Calculated properties

[DFT-r2SCAN] Ba2Bi (space group No. 139): plasma frequency ω_p = 1.8 eV, root-mean-square Fermi velocity = 0.37 ×10⁶ m/s, density of states at the Fermi level for both spins = 0.41 per eV per atom, electron–phonon coupling constant λ = 0.35, transport EPC parameter = 0.40, energy below which phonons contribute 50% of the transport coupling constant λ_tr = 5.2 meV
[DFT-r2SCAN] Y3MgN (space group No. 221): plasma frequency ω_p = 1.7 eV, root-mean-square Fermi velocity = 0.21 ×10⁶ m/s, logarithmic average phonon frequency ω_log = 10 meV, coupling-weighted RMS phonon energy = 17 meV, EPC constant λ × second moment of the phonon energy ⟨ω²⟩ = 89 meV², energy below which phonons contribute 50% of the EPC constant λ = 9.5 meV
[DFT-r2SCAN] Y2Al3Si2 (space group No. 12): plasma frequency ω_p = 4.3 eV, root-mean-square Fermi velocity = 0.71 ×10⁶ m/s, logarithmic average phonon frequency ω_log = 24 meV, coupling-weighted RMS phonon energy = 28 meV, EPC constant λ × second moment of the phonon energy ⟨ω²⟩ = 210 meV², energy below which phonons contribute 50% of the EPC constant λ = 24 meV
[DFT-r2SCAN] MgAg4Al (space group Amm2): a-axis plasma energy = 7.5 eV, b-axis plasma energy = 8.6 eV, plasma frequency ω_p along c = 7.5 eV
[PBEsol+SOC] SrPtSi (space group No. 198): plasma frequency ω_p = 2.5 eV, root-mean-square Fermi velocity = 0.54 ×10⁶ m/s, density of states at the Fermi level for both spins = 0.19 per eV per atom, electron–phonon coupling constant λ = 0.17, transport EPC parameter = 0.16, energy below which phonons contribute 50% of the transport coupling constant λ_tr = 13 meV
[DFT-r2SCAN] Sr2Mg3Pd2 (space group No. 12): plasma frequency ω_p = 4.2 eV, root-mean-square Fermi velocity = 0.57 ×10⁶ m/s, logarithmic average phonon frequency ω_log = 12 meV, coupling-weighted RMS phonon energy = 17 meV, EPC constant λ × second moment of the phonon energy ⟨ω²⟩ = 73 meV², energy below which phonons contribute 50% of the EPC constant λ = 11 meV
[DFT-r2SCAN] Sr2Rh2Zn3 (space group No. 12): plasma frequency ω_p = 3.8 eV, root-mean-square Fermi velocity = 0.53 ×10⁶ m/s, logarithmic average phonon frequency ω_log = 12 meV, coupling-weighted RMS phonon energy = 14 meV, EPC constant λ × second moment of the phonon energy ⟨ω²⟩ = 61 meV², energy below which phonons contribute 50% of the EPC constant λ = 12 meV
[DFT-r2SCAN] BaCu13 (space group No. 226): plasma frequency ω_p = 5.3 eV, root-mean-square Fermi velocity = 0.64 ×10⁶ m/s, logarithmic average phonon frequency ω_log = 16 meV, coupling-weighted RMS phonon energy = 18 meV, EPC constant λ × second moment of the phonon energy ⟨ω²⟩ = 62 meV², energy below which phonons contribute 50% of the EPC constant λ = 17 meV
[DFT-r2SCAN] Ni3S2 (space group R32): a-axis plasma energy = 3.1 eV, plasma frequency ω_p along c = 3.2 eV
[DFT-r2SCAN] ThCr2Si2-type SrCo2Si2 (space group No. 139): a-axis plasma energy = 3.4 eV, plasma frequency ω_p along c = 4.3 eV
[DFT-r2SCAN] tricopper silicide (Cu3Si) (space group No. 139): plasma frequency ω_p = 7.4 eV, root-mean-square Fermi velocity = 0.94 ×10⁶ m/s, density of states at the Fermi level for both spins = 0.27 per eV per atom, electron–phonon coupling constant λ = 0.26, transport EPC parameter = 0.30, energy below which phonons contribute 50% of the transport coupling constant λ_tr = 20 meV
[PBEsol+SOC] CaMg2Au4 (space group No. 139): a-axis plasma energy = 5.3 eV, plasma frequency ω_p along c = 4.7 eV
[DFT-r2SCAN] CoNiSi4 (space group No. 123): a-axis plasma energy = 6.0 eV, plasma frequency ω_p along c = 5.6 eV
[DFT-r2SCAN] inverse perovskite La3InN: plasma frequency ω_p = 3.1 eV, root-mean-square Fermi velocity = 0.47 ×10⁶ m/s, logarithmic average phonon frequency ω_log = 14 meV, coupling-weighted RMS phonon energy = 20 meV, EPC constant λ × second moment of the phonon energy ⟨ω²⟩ = 130 meV², energy below which phonons contribute 50% of the EPC constant λ = 12 meV
[DFT-r2SCAN] HfNb15 (space group No. 221): plasma frequency ω_p = 7.5 eV, root-mean-square Fermi velocity = 0.52 ×10⁶ m/s, logarithmic average phonon frequency ω_log = 9.9 meV, coupling-weighted RMS phonon energy = 14 meV, EPC constant λ × second moment of the phonon energy ⟨ω²⟩ = 380 meV², energy below which phonons contribute 50% of the EPC constant λ = 13 meV
[DFT-r2SCAN] rock-salt TiC (space group Fm-3m): plasma frequency ω_p = 3.8 eV, root-mean-square Fermi velocity = 0.67 ×10⁶ m/s, density of states at the Fermi level for both spins = 0.12 per eV per atom, electron–phonon coupling constant λ = 0.21, transport EPC parameter = 0.22, energy below which phonons contribute 50% of the transport coupling constant λ_tr = 64 meV
[DFT-r2SCAN] Sc5Ge3S (space group No. 193): plasma frequency ω_p = 1.7 eV, root-mean-square Fermi velocity = 0.19 ×10⁶ m/s, density of states at the Fermi level for both spins = 0.60 per eV per atom, electron–phonon coupling constant λ = 0.25, transport EPC parameter = 0.29, energy below which phonons contribute 50% of the transport coupling constant λ_tr = 21 meV
[DFT-r2SCAN] Y3IrPt2Sn3 (space group P-62m): plasma frequency ω_p = 3.6 eV, root-mean-square Fermi velocity = 0.53 ×10⁶ m/s, logarithmic average phonon frequency ω_log = 13 meV, coupling-weighted RMS phonon energy = 15 meV, EPC constant λ × second moment of the phonon energy ⟨ω²⟩ = 49 meV², energy below which phonons contribute 50% of the EPC constant λ = 14 meV
[DFT-r2SCAN] PrPtSb (space group No. 186): a-axis plasma energy = 2.6 eV, plasma frequency ω_p along c = 1.7 eV
[DFT-r2SCAN] La4Pd12Cu (space group No. 229): plasma frequency ω_p = 3.7 eV, root-mean-square Fermi velocity = 0.71 ×10⁶ m/s, density of states at the Fermi level for both spins = 0.19 per eV per atom, electron–phonon coupling constant λ = 0.12, transport EPC parameter = 0.13, energy below which phonons contribute 50% of the transport coupling constant λ_tr = 9.5 meV
[PBEsol+SOC] HfCuSiAs (space group No. 129): plasma frequency ω_p = 3.4 eV, root-mean-square Fermi velocity = 0.64 ×10⁶ m/s, density of states at the Fermi level for both spins = 0.16 per eV per atom, electron–phonon coupling constant λ = 0.19, transport EPC parameter = 0.19, energy below which phonons contribute 50% of the transport coupling constant λ_tr = 26 meV
[DFT-r2SCAN] LiSmCu2P2 (space group No. 164): a-axis plasma energy = 1.9 eV, plasma frequency ω_p along c = 2.3 eV
[DFT-r2SCAN] Ta3Ga2 (space group No. 127): plasma frequency ω_p = 3.9 eV, root-mean-square Fermi velocity = 0.57 ×10⁶ m/s, logarithmic average phonon frequency ω_log = 15 meV, coupling-weighted RMS phonon energy = 18 meV, EPC constant λ × second moment of the phonon energy ⟨ω²⟩ = 70 meV², energy below which phonons contribute 50% of the EPC constant λ = 14 meV
[DFT-r2SCAN] Cu4Ge (space group No. 87): a-axis plasma energy = 7.3 eV, plasma frequency ω_p along c = 7.0 eV